α-cristobalite SiO2(101) surface with 4.9 single silanol groups per nm², band of the skeletal bend at N bonded to two C and Mo (mixed with the skeletal bend at Mo bonded to three N and O; torsion of CH3 bonded to N; one mode per cell) at the reacting site after the step O-H* + Mo(NMe2)4 → O-Mo(NMe2)3* + HNMe2, cell covering 1.6 square nanometres | rev-vdW-DF2 (remark: such values missed their lab check in r2SCAN+rVV10; the product may have lower forms; less sure, as it couples to atoms that were held) | wave number (harmonic) 293 1/cm